First-principles data

[optB88-vdW] tetragonal As1 Hg1 Pd5 (space group No. 123), neutral Hg-on-Pd antisite defect (Hg_{Pd}) (11-fold site), 28-atom supercell: electronic density of states near the Fermi level (within about 0.4 eV) = 0.312 states/eV per atom
[PBEsol] MgHgTe2 (space group P3m1), (11-20) surface, 4.6 Å film: surface energy σ = 0.23 J m-2
[GFN1-xTB (tight binding)] rhombohedral Al3 As5 Ga3 P1 (space group No. 146): second-order elastic constant C44 = 25.39 GPa, highest phonon frequency at q = 0 for the cell used in the calculation = 371.9 cm^-1, Poisson's ratio (Voigt–Reuss–Hill average) = 0.286, theoretical Vickers hardness (H_v, empirical model) = 4.723 GPa, longitudinal acoustic velocity (polycrystalline average) = 4.950 km s⁻¹, isotropic aggregate V_S = 2.708 km s⁻¹
[PET-OMat-S (machine-learned potential)] Fe2Ir9Ni (space group P4/mmm), Mn substituting for Ni, 1 in 4: ΔE_sub = -0.95 eV